DFT results

Within r2SCAN with spin–orbit coupling, n-type carriers in orthorhombic AsCs2LiO4 in Cmc21, no. 36 is found to have a Seebeck coefficient at 300 K (doping 1e+18 per cm³) of -389 μV/K, a Seebeck coefficient at 300 K (doping 1e+19 per cm³) of -200 μV/K and a Seebeck coefficient at 300 K (doping 1e+20 per cm³) of -62 μV/K.